DFT results

Task: estimate the r²SCAN result for Ga3Ta (I4/mmm, tetragonal).
Answer: r2SCAN resistivity of a square wire of width 8 nm at 300 K 67.9 micro-ohm cm

Task: estimate the r²SCAN result for Sc6C2O3 (C2/m, monoclinic).
Answer: r2SCAN resistivity of a square wire of width 8 nm at 300 K 35.8 micro-ohm cm

Task: estimate the r²SCAN result for In2Cu3 (P-3m1, trigonal).
Answer: r2SCAN resistivity of a square wire of width 8 nm at 300 K 16.0 micro-ohm cm

Task: estimate the r²SCAN result for Bi2ZnZr6 (P-62m, hexagonal).
Answer: r2SCAN resistivity of a square wire of width 8 nm at 300 K 29.1 micro-ohm cm

Task: estimate the r²SCAN result for PtScSi2 (Pnma, orthorhombic).
Answer: r2SCAN resistivity of a square wire of width 8 nm at 300 K 32.2 micro-ohm cm

Q: What does r²SCAN give for ScPd2In2 (P-3m1)?
A: The r2SCAN resistivity of a square wire of width 8 nm at 300 K is 15.3 micro-ohm cm.

Q: What does r²SCAN give for TaY4N5 (I4, tetragonal)?
A: The r2SCAN resistivity of a square wire of width 8 nm at 300 K is 39.8 micro-ohm cm.

Task: estimate the r²SCAN result for Bi2Au (Pa-3, cubic).
Answer: r2SCAN resistivity of a square wire of width 8 nm at 300 K 55.3 micro-ohm cm